First-principles data

orthorhombic B2MoO6 (Pmn2_1) by r2SCAN+U+rVV10 => ΔE_f -2.25 eV per atom
δ-tungsten mononitride(0001) surface (P-6m2) by RPBE => E_ad of H using RPBE -0.34 eV, RPBE E_ad(OH) -1.04 eV, H adsorption energy minus OH adsorption energy (RPBE) 0.70 eV
Sc6Hf2WC8 (P-31m), compare: mixture by LDA against the same mixture relaxed again => LDA decomposition energy (compound minus competing-phase mixture) 48 meV/atom
inverse Heusler CoFe2Ge by r²SCAN => average volume per atom 11.5 A^3/atom
tetragonal Al4OsRe3Si4 (P4mm), hydrogen interstitial (H(i)) by r²SCAN => E_b of one added H atom -1.42 eV, ΔV on adding one H atom 4.7 Å3, net spin moment change of the simulation cell after inserting one hydrogen atom 0.00 Bohr magnetons
orthorhombic Gd2O7Pd2 (Imma) by r²SCAN => average volume per atom 12.1 A^3/atom
tetragonal Cs3CuSi4 (P-4m2) by HSE06 => computed E_g^dir 1.31 eV, computed fundamental gap including spin–orbit effects 1.19 eV, ρ 3.36 g/cm^3, energy above the convex hull of competing phases 40 meV/atom
tetragonal Hf2KN3 (I4/mmm), temperature: 300 by r²SCAN => lattice thermal conductivity along [001] at room temperature obtained by solving the BTE with r2SCAN force constants 29.86 W m-1 K-1
monoclinic Ba2CeO6Pb (P2_1/c) by r²SCAN => ΔE_f -2.70 eV per atom
Cu2ReCl6 (R-3) by optB88-vdW => highest magnetic moment on any atom 1.61 Bohr magnetons, magnetisation μ_0M 0.00 T, energy gain of the FM state over the most stable alternative spin configuration -41 meV per magnetic atom
Ba5Zn3O (P4/mmm), (001) surface by r²SCAN => molecular NH3 adsorption energy (DFT, r2SCAN) -0.56 eV
B2 IrAl (Pm-3m) by r²SCAN => ρ 13.58 g/cm^3, energy above the convex hull of competing phases -130 meV/atom, cohesive energy E_c 6.39 eV per atom, density of states at the Fermi energy 0.18 per eV per atom [experiment: density 13.709 g/cm³ (X-ray)]